HSE06 ΔSCF on r2SCAN geometries run on 2H-WSe2, defect pair of a W vacancy defect and the H interstitial, 2H polytype, at the measured lattice, charge +1, atom: Se with 2 W at 2.46 to 2.55 Å, 2.6 Å from the defect (remark: such values missed their lab check, which had only other elements; the ground state's spin is unsure) finished: Se 3d core-level shift relative to the perfect crystal = -0.77 eV